Calculated properties

NbMoN$_2$ [#156], neutral Mo-on-Nb antisite defect (site 2 of 2), 32-atom cell, from the pure elements by DFT-PBE -> formation energy 1.11 eV
ordered In$_{0.5}$Ga$_{0.5}$S [#164], neutral Ga-on-In antisite defect, under +0.75% of biaxial strain in the (0001) plane, 32-atom cell, from the pure elements by PET-OMAD-S+D3(BJ) (machine-learned potential) -> formation energy -0.29 eV
VTaSe$_4$ [#187], neutral vanadium-on-Ta antisite defect, under -0.8% of biaxial strain in the (0001) plane, 24-atom cell, from the pure elements by DFT-PBE (remark: doubtful: it includes the strain energy of another functional's geometry) -> formation energy 0.15 eV
silicon dioxide (SiO$_2$) [#82], neutral O vacancy (site 1 of 2), 36-atom cell, O-rich by DFT-PBEsol -> formation energy 5.29 eV